Simulation summary

| Crystal | System | Theory | Remark | Result |
|---|---|---|---|---|
| In-Ga-Zn oxide (amorphous, 5:1:6 metal atomic ratio) | O atom (bonded to 3 In; 3.38 Å from the defect) at interstitial H (charge +1; as a hydroxyl; nearest metals Zn at 2.4 Å, Zn at 2.6 Å, In at 2.7 Å, In at 2.9 Å and Zn at 3.0 Å) | DFT (r2SCAN) | such values missed their lab check; a learned potential made the glass; the sign means little, as η is near 1 | quadrupole coupling C_Q of ¹⁷O -3.15 MHz; field-gradient asymmetry η 0.99 |
| TiN(100) (clean surface) | surface Ti atom (bonded to 5 N, and to C of the adsorbate; level with the adsorbate-free surface's top heavy atom) beside intact adsorbed 1,3-dimethylimidazol-2-ylidene, coverage 0.86 × 10¹⁴ cm⁻² | r2SCAN ΔSCF on r2SCAN+rVV10 geometries | its lab check passed, but had no case like this | initial-state part of the Ti 2p3/2 shift (relative to the substrate's own line) 0.26 eV |
| gaseous MoH(CH3O)(CO)5 | - | ωB97X-D3(BJ) | - | dipole moment 0.76 D |
| bare Mo(110) | C atom (in C5H5Co; bonded to H, 2 C and Co; one of 5 alike) of the adsorbed product of the step Co(C5H5)(CO)* → Co(C5H5)* + CO* (earlier: CoCp(CO)2 dissociates at its bond to CO), coverage 0.89 per nm² | r2SCAN ΔSCF on r2SCAN+rVV10 geometries | not checked against measurements; the product may have lower forms | core-level C 1s binding-energy shift (relative to C bonded to H, 2 C and Co in gaseous CoCp(CO)2, after adding the adsorbate-free surface's work function) -1.90 eV; initial-state part of the C 1s shift (relative to C bonded to H, 2 C and Co in gaseous CoCp(CO)2, after adding the adsorbate-free surface's work function) 0.33 eV; final-state (screening) part of the C 1s shift (relative to C bonded to H, 2 C and Co in gaseous CoCp(CO)2, after adding the adsorbate-free surface's work function) -2.23 eV |